First-principles data

CuNaF2 (R-3m, #166) was studied in GGA-PBEsol (remark: without LO-TO splitting), where its highest zone-center phonon frequency equals 584 cm-1.